Computed values

Calculations on the (001) facet of CoCu$_{2}$ (space group I4/mmm) (thickness t = 16.9 Å) with DFT (PBE) yield a work function of 4.55 eV.

With DFT-LDA, we obtain for AlAsIn$_{2}$Sb$_{2}$ (space group Imm2) a volume of 29.6 Å³/atom.

Calculations on the (110) facet of GeLaNi$_{2}$Si (space group I4mm) (thickness t = 8.2 Å) with r2SCAN meta-GGA (remark: doubtful: it includes the strain energy of another functional's geometry) yield a surface energy of 1.40 J/m2.

With DFT (PBEsol), we obtain for the (001) surface of pyrite-type PtSb2 (space group Pa-3) (9.7 Å film) a work function of 4.68 eV.

Calculations on CdGaInO$_{4}$ (space group Cm) with DFT (PBEsol) yield a lattice constant a of 5.859 Å, a lattice constant b of 3.383 Å, a lattice constant c of 9.244 Å, a density of 6.693 g/cm³, a mean distance to the nearest neighbour of 2.040 Å and a mean distance from Cd to its 4 nearest neighbours of 2.159 Å.

With r2SCAN meta-GGA, we obtain for a C-for-S substitution (4-fold site) in Cu$_{4}$KS$_{3}$ (space group P4/mmm) (1 in every 12 substituted) a substitution energy of 4.23 eV.

Calculations on the (100) facet of Ge$_{2}$HfSi$_{2}$Ti (space group C2) (thickness t = 8.8 Å) with DFT (PBEsol) yield a density of states within about 0.2 eV of the Fermi level of 0.492 states/eV per atom.

Calculations on the (001) facet of MgO$_{5}$Zr$_{2}$ (space group Cmcm) (thickness t = 10.4 Å) with DFT (PBEsol) yield an electron affinity of 1.57 eV.